First-principles data

Task: estimate the HSE06 hybrid DFT result for half-Heusler TiPtGe (space group F-43m) (+2% uniaxial strain along [001]).
Answer: density 9.995 g/cm³, mean distance to the nearest neighbour 2.573 Å, shortest distance from Pt to its first shell of neighbours 2.573 Å, longest distance from Pt to its first shell of neighbours 2.573 Å and mean transverse strain -0.735 %